First-principles data

- (001)-oriented B20 RuGe surface (P213), 9.7 Å film: DFT (PBE) (remark: doubtful: it includes the strain energy of another functional's geometry) specific surface energy 1.58 J m-2
- (10-10)-oriented ordered Hf0.5Zr0.5 surface (R-3m), 3.6 Å film: DFT (PBEsol) specific surface energy 1.76 J m-2
- (11-20)-oriented CuPt-ordered In0.5Ga0.5Sb surface, 9.1 Å film: PET-OMAD-S (machine-learned potential) specific surface energy 0.43 J m-2
- (11-20)-oriented ordered ZnSe0.2Te0.8 surface (R3m), 4.2 Å film: DFT (PBEsol) specific surface energy 0.27 J m-2
- PdNi (R-3m), (11-20) surface, 5.3 Å film: MACE-MPA-0 (machine-learned potential) specific surface energy 1.67 J m-2
- (010)-oriented CaBi2 surface (Cmcm), 8.4 Å film: DFT-LDA (remark: doubtful: it includes the strain energy of another functional's geometry) specific surface energy 0.72 J m-2
- (001)-oriented FeB-type TiB surface, 6.7 Å film: rev-vdW-DF2 (remark: doubtful: it includes the strain energy of another functional's geometry) specific surface energy 3.44 J m-2
- (10-10)-oriented hexagonal Laves phase TaCr2 surface, 8.4 Å film: PET-OMat-S (machine-learned potential) specific surface energy 3.11 J m-2
- MgO (Fm-3m), (001) surface, 12.6 Å film: DFT (PBEsol) specific surface energy 1.03 J m-2 [expt.: surface energy 1.2 J/m² (rock-salt, (001) face)]
- (100)-oriented SiC surface (C2/m), 19.9 Å film: DFT-LDA (remark: doubtful: it includes the strain energy of another functional's geometry) specific surface energy 1.55 J m-2 [expt.: SiC (hexagonal, P63mc): mean surface energy 3 J/m²]
- (110)-oriented Ta surface (Im-3m), 18.5 Å film: rVV10 (remark: doubtful: it includes the strain energy of another functional's geometry) specific surface energy 2.58 J m-2 [expt.: Ta (bcc, Im-3m): mean surface energy 2.9 J/m² (best value, extrapolated to 0 K)]
- (001)-oriented rock-salt ScN surface, 9.0 Å film: PET-MAD-S 1.6 (machine-learned potential) specific surface energy 1.47 J m-2
- (11-20)-oriented PtZnSn2 surface (P-3m1), 8.8 Å film: PET-MAD-S 1.6 (machine-learned potential) specific surface energy 0.89 J m-2
- (001)-oriented fcc Au surface, 8.3 Å film: DFT (PBE) (remark: doubtful: it includes the strain energy of another functional's geometry) specific surface energy 0.87 J m-2 [expt.: Au (fcc, Fm-3m): mean surface energy 1.4 J/m² (solid surface tension)]
- (11-20)-oriented 2H-InAs surface, 10.7 Å film: r2SCAN meta-GGA specific surface energy 0.51 J m-2 [expt.: InAs (F-43m): surface energy 0.43 J/m² (single crystal, (110) face, indentation)]
- (110)-oriented rock-salt ZnO surface (Fm-3m), 15.1 Å film: WC (remark: doubtful: it includes the strain energy of another functional's geometry) specific surface energy 1.61 J m-2
- (10-10)-oriented AuCuSn2 surface (P-3m1), 7.5 Å film: SevenNet-0 (machine-learned potential) specific surface energy 0.39 J m-2
- (110)-oriented alpha-W surface, 8.9 Å film: BLYP+SOC (remark: doubtful: it includes the strain energy of another functional's geometry) specific surface energy 2.44 J m-2 [expt.: W (Im-3m): mean surface energy 2.8 J/m² (solid-vapor surface)]
- (010)-oriented CoCuGeSi surface (Pmc21), 17.2 Å film: DFT (PBEsol) specific surface energy 1.72 J m-2
- (100)-oriented Fe2Co surface (Fmmm), 4.2 Å film: EAM (force field) specific surface energy 1.90 J m-2
- (11-20)-oriented ordered Ga0.8Al0.2Sb surface (R3m), 4.4 Å film: SevenNet-l3i5+D3(BJ) (machine-learned potential) specific surface energy 0.60 J m-2
- (110)-oriented B2 RuAl surface, 12.6 Å film: DFT (PBE) specific surface energy 2.28 J m-2
- (10-10)-oriented Sc2InAl3N6 surface (P31m), 9.8 Å film: DFT (PBEsol) specific surface energy 1.48 J m-2
- (010)-oriented TiGeO4 surface (Cmmm), 16.1 Å film: DFT (PBEsol) specific surface energy 1.03 J m-2